HSE06 on r2SCAN geometries gives an O vacancy holding one H (charge 0; as H on metal; the missing O was bonded to 1 Ga and 2 Zn; nearest metals Ga at 1.8 Å, Zn at 1.9 Å, Zn at 2.1 Å, Zn at 2.8 Å and Zn at 3.8 Å) in amorphous InGaZnO4 with a low mass density of 5.24 g cm⁻³ (remark: not checked against measurements; a learned potential made the glass; it may ionize in a larger cell; this form is never the stable one in HSE06) a standard deviation of the whole ESR pattern from In, Ga and H hyperfine splittings of 56.7 mT, a standard deviation of the whole ESR pattern from In, Ga and H hyperfine splittings (without the nucleus that adds most) of 8.1 mT and a participation ratio of the spin (as a share of a cell of about 170 atoms) of 0.044.